Within PET-OMAD-S (machine-learned potential), the ordered Ta$_{0.5}$Nb$_{0.5}$N(11$\bar{2}$0) surface (P$\bar{6}$m2) (d$_{slab}$ = 4.4 Å) is found to have a surface energy of 2.5 J/m2.
the NiCu$_3$(11$\bar{2}$0) surface (R$\bar{3}$m) (d$_{slab}$ = 3.7 Å) was studied in PBEsol, where its surface energy equals 2.1 J/m2.
the B2 AuZn(110) surface (d$_{slab}$ = 6.7 Å) was studied in WC (remark: doubtful: it includes the strain energy of another functional's geometry), where its surface energy equals 1.2 J/m2.
Within PBEsol, the TaTiSi$_2$(11$\bar{2}$0) surface (R$\bar{3}$m) (d$_{slab}$ = 7.1 Å) is found to have a surface energy of 2.1 J/m2.
Within PET-OMat-S (machine-learned potential), the YPb$_2$VO$_6$(010) surface (Amm2) (d$_{slab}$ = 6.2 Å) is found to have a surface energy of 0.5 J/m2.
the 4H-Ag(0001) surface (d$_{slab}$ = 11.7 Å) was studied in PBE (remark: doubtful: it includes the strain energy of another functional's geometry), where its surface energy equals 0.7 J/m2. Experiment gives Ag (Fm-3m) a mean surface energy of 1.14 J/m² (crystal-vapor).
Within r²SCAN, the (10-10) surface of MoN (P63/mmc) (12.4 Å film) is found to have a surface energy of 2.2 J/m2.
Within MACE-MPA-0 (machine-learned potential), the PdSi(001) surface (P2$_1$3) (d$_{slab}$ = 7.3 Å) is found to have a surface energy of 0.7 J/m2.